Within r²SCAN, Sc3AsSe2 (space group #71) is found to have a formation enthalpy of -1.78 eV atom⁻¹.
NaBiCd4O4(BO3)2 (space group #62) was studied in r²SCAN, where its formation enthalpy equals -1.67 eV atom⁻¹.
Within r²SCAN+U, Ba5V3O12Cl (space group #176) is found to have a formation enthalpy of -3.08 eV atom⁻¹.
Within r²SCAN+rVV10, Li4Zn2AlSbS8 (space group C2) is found to have a formation enthalpy of -1.07 eV atom⁻¹.
Within r²SCAN+rVV10, the sodium mercury tin fluoride Na2HgSn2F12 (space group #148) is found to have a formation enthalpy of -2.67 eV atom⁻¹.
Tl2MgSiO4 (space group #7) was studied in r²SCAN, where its formation enthalpy equals -2.19 eV atom⁻¹.
the vanadium nickel silicide VNi14Si (space group #47) was studied in r²SCAN, where its formation enthalpy equals -0.10 eV atom⁻¹.
Mg2CdF6 (space group P-31m) was studied in GGA-PBEsol, where its formation enthalpy equals -3.06 eV atom⁻¹.
rhombohedral Al4C3 (space group R-3m) was studied in r²SCAN, where its formation enthalpy equals -0.22 eV atom⁻¹. Measurements on it find a formation enthalpy of -209 kJ/mol (298 K).
YZnGaGe (space group P-3m1) was studied in r²SCAN, where its formation enthalpy equals -0.56 eV atom⁻¹.
the silver copper titanium oxide AgCu3Ti4O12 (space group #204) was studied in r²SCAN, where its formation enthalpy equals -2.20 eV atom⁻¹.
Within r²SCAN, CsRbSc6Hf8N16 (space group #10) is found to have a formation enthalpy of -1.89 eV atom⁻¹.